Computed values

ordered AlP₀.₆As₀.₄ in C2, on the lattice of Ga5P3As2 by DD-RSH-CAM -> calculated band gap 2.28 eV
InSc₆N₇ in R-3 by WC -> calculated band gap 0.62 eV
Hg₂Mg₂Ca in I4/mmm, on the lattice of CaMg2Au2 by HSE -> calculated band gap 0.00 eV
ordered MoSe₀.₅Te₁.₅ in Pm by HSE06+D3(BJ) -> calculated band gap 0.00 eV
GeC in P-6m2, -2% biaxial strain in the (0001) plane by HSEsol -> calculated band gap 1.08 eV
SnAg₂Cu in I4/mmm by HSE -> calculated band gap 0.00 eV
RhMo₇ in P4/mmm by GGA-PBEsol -> calculated band gap 0.00 eV
ZnSrAsH in P3m1 by GGA-PBEsol -> calculated band gap 1.07 eV
MgTiO3 in Pnma, on the lattice of MgSiO3 by DD-r2SCANH -> calculated band gap 4.67 eV [expt.: unstrained MgTiO3 (geikielite, R-3): band gap = 3.7 eV]
SrAgPtSi2 in I-4m2 by HSE -> calculated band gap 0.00 eV
Cu₂AuSiS₄ in I-42m by LDA -> calculated band gap 0.00 eV
SnCuRhZr in F-43m by HSE (remark: doubtful) -> calculated band gap 0.24 eV
TlSr in Pm-3m by SCAN -> calculated band gap 0.00 eV
Zn₃BeS₄ in P-43m by mTASK -> calculated band gap 4.86 eV
Al₃RhRu₂ in P4/mmm by LDA -> calculated band gap 0.00 eV
In₄Sb₃Se in Pmm2 by r2SCAN+SOC -> calculated band gap 0.00 eV
ordered Rb₀.₂₅K₀.₅Na₀.₂₅Br in P2/m by LDA -> calculated band gap 3.78 eV
Cu₃Nb in P4/mmm by HSE -> calculated band gap 0.00 eV
ordered Ta₀.₅Nb₃.₅Al₀.₅Ga₀.₅Ge in P1 by HSE -> calculated band gap 0.00 eV
TlGaOs in I4mm, on the lattice of OsGaAl by WC -> calculated band gap 0.00 eV
Al₂CaB₂O₇ in R32, at 8 GPa by HSE -> calculated band gap 6.73 eV
ZrLiSe₂ in P-3m1, +1.5% uniaxial strain along [0001] by HSE -> calculated band gap 0.00 eV
Mg₂B in R-3m by BLYP -> calculated band gap 0.00 eV
ordered InP₀.₅As₀.₅ in P3m1 by HISS+SOC -> calculated band gap 1.04 eV